| Compound | Space group | Method | Shear modulus [GPa] | Young's modulus of elasticity [GPa] |
|---|---|---|---|---|
| cubic Sr7NdAl4Ta4O24 | P-43m, no. 215 | r2SCAN | 100 | 257 |